Computed values

rutile-type tungsten dioxide
functional: PBEsol
a: 4.954 Å
cell parameter along the c axis: 2.672 Å
crystal density: 10.93 g cm⁻³
⟨d_NN⟩: 1.965 Å
minimum nearest-neighbour distance: 1.965 Å
observed: WO2 (monoclinic, P21/c): density 10.82 g/cm³ (X-ray density)

ordered ScIn₀.₅Al₀.₅O₃ in R3, #146
functional: LDA
a: 5.163 Å
cell parameter along the c axis: 13.84 Å

NiPtCo in P3m1, #156, substitutional Pd on the Ni site (PdNi), 25% Pd doping
functional: PBEsol
a: 2.636 Å
cell parameter along the c axis: 6.286 Å
mean distance between the dopant and its 12 nearest neighbours: 2.630 Å
relative change in mean atomic volume: 2.590 %

Bi₃Sb₃Se₄Te₅ in P1, #1, substitutional S on the Se site (SSe) (site 3 of 4), 1 out of 8
functional: PBE+D3(BJ)
a: 4.203 Å
unit-cell edge length b: 10.15 Å
cell parameter along the c axis: 11.15 Å
mean distance between the dopant and its 6 nearest neighbours: 3.020 Å
relative change in mean atomic volume: -0.561 %

InPd₂Rh₂Mn in Pm, #6
functional: PBEsol
a: 5.485 Å
unit-cell edge length b: 3.912 Å
cell parameter along the c axis: 8.226 Å
angle between the a and c axes of the conventional cell: 90.15 deg

tetragonal tungsten disilicide
functional: PBE
a: 3.229 Å
cell parameter along the c axis: 7.868 Å
crystal density: 9.714 g cm⁻³
⟨d_NN⟩: 2.613 Å
minimum nearest-neighbour distance: 2.605 Å
observed: a = 3.212, c = 7.88 Å (tetragonal), density 9.75 g/cm³ (MoSi2 type (C11b), X-ray density)

ordered Sn₀.₅Ge₀.₅ in Fmmm, #69
functional: PBE
a: 5.469 Å
unit-cell edge length b: 6.108 Å
cell parameter along the c axis: 11.54 Å
crystal density: 6.594 g cm⁻³
⟨d_NN⟩: 2.732 Å
minimum nearest-neighbour distance: 2.604 Å

stishovite (silica) in P4₂/mnm, #136, substitutional F on the O site (FO), 12.5% F doping
functional: PBE
a: 4.470 Å
cell parameter along the c axis: 2.771 Å
mean distance between the dopant and its 3 nearest neighbours: 2.040 Å
relative change in mean atomic volume: 12.64 %